First-principles data

Formula; Theory; Remark; Barrier height from the adsorbed reactant to the transition state [eV]
the reaction CNH2* → CNH* + H* on Al-terminated γ-TiAl(110); r²SCAN+rVV10//rev-vdW-DF2; "the same calculation in rev-vdW-DF2 missed its lab check; the slab's lower magnetic state isn't used"; 1.27